Calculated properties

DFT-PBEsol run on Co2PdNi2 (space group R-3m), under biaxial strain of -1% in the (0001) plane finished: volume = 11.2 Å³ per atom
SevenNet-l3i5+D3(BJ) (machine-learned potential) run on NaBaCeSbO6 (space group F-43m) finished: volume = 15.0 Å³ per atom
DFT-PBE run on HfZrGe2O8 (space group I-4), -1% biaxial strain in the (100) plane finished: volume = 10.6 Å³ per atom
PET-OMat-S (machine-learned potential) run on MnPdNi2 (space group Pmmm) finished: volume = 12.6 Å³ per atom
DFT-PBE run on WMoCuAl5 (space group P4/mmm), under biaxial strain of -0.8% in the (001) plane finished: volume = 14.6 Å³ per atom
PET-OMat-S (machine-learned potential) run on TiCoCuNi (space group P4mm) finished: volume = 12.3 Å³ per atom
DFT-PBEsol run on MnCo3 (space group R-3m), under biaxial strain of -1.5% in the (0001) plane finished: volume = 10.8 Å³ per atom
DFT-PBEsol run on Hf7V (space group P-6m2) (remark: doubtful) finished: volume = 20.6 Å³ per atom